Li4 N2 Zn1 (11-20) surface (R-3m, rhombohedral), slab thickness = 3.6 Å by HSE06 hybrid DFT => ionisation energy 3.58 eV
Al9 Nb1 Ti2 (I4/mmm, tetragonal), vanadium dopant on a Ti site, 1/8 substitution by TM => electronic DOS in a window of about ±0.4 eV centered on the Fermi energy 0.347 states/eV per atom
Ba1 Pd6 Si4 (P-6m2, hexagonal), As_Si center (8-fold site), 1/12 substitution by optB88-vdW (remark: doubtful: it includes the strain energy of another functional's geometry) => substitutional energy 0.31 eV
In2 Te1 (001) surface (C2/m, monoclinic), slab thickness = 12.4 Å by DFT (PBEsol) => electronic DOS in a window of about ±0.2 eV centered on the Fermi energy 0.254 states/eV per atom